{"formula": "α-cristobalite SiO2(101) with 4.9 single silanols per nm²", "case": "loss peak (mostly the O-H stretch of weakly hydrogen-bonded OH bonded to Si; the higher in wavenumber of 2 such) in the infrared difference spectrum (after less before, reacting groups only, field normal to the surface, 20 cm-1 line width) of the step O-HfCl3* + glycol → O-HfCl2(OCH2CH2OH)* + HCl (earlier: HfCl4 binds at O-H and loses Cl as HCl), 1.6 nm² cell", "xc": "r²SCAN+rVV10", "remark": "not checked against measurements; the product may have lower forms", "magnitude of the negative IR difference peak per cell, as the intensity of one line of equal height [km/mol]": 58}